1. O absorbed interstitially below the ferromagnetic Ni(100) surface, 1.8 O atoms/nm², most stable site 2.15 to 4.3 Å deep: rev-vdW-DF2 height of O above the clean surface's top atoms -3.36 Å, distance from O to the nearest Ni 1.89 Å, Bader charge of O -0.98 e, change in the slab's magnetic moment 0.0 μB